DFT (PBEsol) gives Ag₂In₅(001) (space group C2/m) (21.3 Å thick film) an average distance from each atom to its closest neighbor of 2.969 Å, a slab thickness between the outermost nuclei of 20.35 Å and a separation of the closest pair of atoms of 2.853 Å.
DFT (r2SCAN) predicts that a neutral Zn vacancy in spinel Zn2SnO4 (space group Fd-3m) (28-atom cell) has a net spin magnetisation per cell of 2 Bohr magnetons and a largest local magnetic moment (spin contribution) of 0.177 Bohr magnetons.